Calculated properties

crystal & space group & method & remark & E$_{mix}$ (ref. Ta$_2$WAl and Mo$_2$WAl, both P4/mmm) [meV/atom] \\
\hline
TaMo3W2Al2 & I4mm & LAK & doubtful: it includes the strain energy of another functional's geometry & 25.67 \\